Calculated properties

5-layer stack of H-MoTe2 in AbA BcB CaC BcB AbA stacking, stacking sequence read from the bottom up, capital letters denote anions | optB86b-vdW (remark: not checked against measurements; sensitive to the choice of valence shells) | van der Waals gap between the facing atomic planes of layers 1 and 2 from the bottom: 3.445 angstrom | van der Waals gap between the facing atomic planes of layers 2 and 3 from the bottom: 3.449 angstrom | van der Waals gap between the facing atomic planes of layers 3 and 4 from the bottom: 3.449 angstrom | van der Waals gap between the facing atomic planes of layers 4 and 5 from the bottom: 3.445 angstrom
4L GaSe (AbbA/BccB/AbbA/BaaB), stacking sequence read from the bottom up, capital letters denote anions | LDA (remark: not checked against measurements) | van der Waals gap between the facing atomic planes of layers 1 and 2 from the bottom: 3.095 angstrom | van der Waals gap between the facing atomic planes of layers 2 and 3 from the bottom: 3.095 angstrom | van der Waals gap between the facing atomic planes of layers 3 and 4 from the bottom: 3.144 angstrom
4-layer GaS with AbbA BccB CbbC AccA stacking, stacking sequence read from the bottom up, capital letters denote anions | rev-vdW-DF2 (remark: not checked against measurements) | van der Waals gap between the facing atomic planes of layers 1 and 2 from the bottom: 3.110 angstrom | van der Waals gap between the facing atomic planes of layers 2 and 3 from the bottom: 3.133 angstrom | van der Waals gap between the facing atomic planes of layers 3 and 4 from the bottom: 3.110 angstrom